Computed values

compound; case; method; remark; result
Hf₀.₇Si₀.₃O₁.₄₅N₀.₃₆/4H-SiC interface; -; r2SCAN with hybrid band edges; "a learned potential made the glass; this method failed a lab check: barrier for electrons"; conduction band offset E_c(insulator) − E_c(semiconductor) 0.972 eV
C_Ge at the NiGe(101)/Ge(111) interface; 1.79×10¹⁴ per cm²; HSE06; "another sort of site lies lower; a lone dopant may differ; an idealized interface; the same calculation in r2SCAN failed its lab check"; "n-type SBH 0.59 eV; Schottky barrier height for holes 0.16 eV"
LaIr₂/4H-SiC (0001) Schottky contact; -; r2SCAN with HSE06 band edges; this method failed its lab check; "barrier height Φ_Bn 1.71 eV; barrier height Φ_Bp 1.43 eV"
Li(110) on MgSiN2(100) (β-NaFeO2 structure); -; r2SCAN+rVV10 with HSE06 band edges; -; barrier height Φ_Bn 2.84 eV
P in place of Ge at the interface of NiGe(010) on Ge(001); 1.55×10¹⁴ per cm²; r²SCAN; "the Fermi level reaches a band edge; a lone dopant may differ; an idealized interface; this method failed its lab check"; "n-type SBH 0.33 eV; Schottky barrier height for holes 0.03 eV"
Ir(001) on Y2Si2O7(110) (thortveitite structure); -; r2SCAN+rVV10 with HSE06 band edges; -; barrier height Φ_Bn 2.93 eV
YIr on InAlP2(001); -; r2SCAN with HSE06 band edges; this method failed its lab check; "barrier height Φ_Bn 0.84 eV; barrier height Φ_Bp 1.39 eV"
Pt₂Si/Si (111) Schottky contact, with Er segregation; -; r2SCAN with HSE06 band edges; "this method failed its lab check; 4f levels left out"; "barrier height Φ_Bn 0.66 eV; barrier height Φ_Bp 0.46 eV"
Sr (111) coating on C (001) (diamond type); -; r2SCAN+rVV10 with HSE06 band edges; -; barrier height Φ_Bn 4.04 eV
hexagonal Zr (10-10)/triclinic Fe₃Al₂Si₃ (001); -; r2SCAN+rVV10 with HSE06 band edges; this method failed a lab check: a barrier's change between two metals on one substrate; "barrier height Φ_Bn 0.81 eV; barrier height Φ_Bp 0.20 eV"
tetragonal Ni₃P (110)/cubic C (111); -; r2SCAN+rVV10 with HSE06 band edges; this method failed a lab check: a barrier's change between two metals on one substrate; "barrier height Φ_Bn 4.30 eV; barrier height Φ_Bp 1.00 eV"
tetragonal TiH₂ (101)/orthorhombic Ba₂PdF₆ (111); -; r2SCAN+rVV10 with HSE06 band edges; this method failed a lab check: a barrier's change between two metals on one substrate; "barrier height Φ_Bn 1.37 eV; barrier height Φ_Bp 2.66 eV"
ScH₂/ZnO (10-10) Schottky contact; -; r2SCAN with HSE06 band edges; this method failed its lab check; "barrier height Φ_Bn -0.02 eV; barrier height Φ_Bp 2.52 eV"
tetragonal TaAs (103)/orthorhombic Sr₂Ge (001); -; r2SCAN+rVV10 with HSE06 band edges; this method failed a lab check: a barrier's change between two metals on one substrate; "barrier height Φ_Bn 0.50 eV; barrier height Φ_Bp 0.28 eV"
HfSi₂/InGaAs₂ (110) Schottky contact; -; r2SCAN with HSE06 band edges; "this method failed a lab check: a barrier's change between two contacts on one III–V crystal; this method failed a lab check: a barrier's change between two nitrides or other such compounds on Si or Ge"; "barrier height Φ_Bn 0.11 eV; barrier height Φ_Bp 0.41 eV"
Cr₃Ge/AlGaN₂ (0001) Schottky contact; -; r2SCAN with HSE06 band edges; this method failed its lab check; "barrier height Φ_Bn 1.18 eV; barrier height Φ_Bp 3.01 eV"